Hf<sub>2</sub>V<sub>3</sub>Pt [R-3m, #166]; PBEsol+DMFT; maximum long-time d-shell magnetic moment in the paramagnetic phase 0.237 μB; largest equal-time local magnetic moment of any d shell 1.918 μB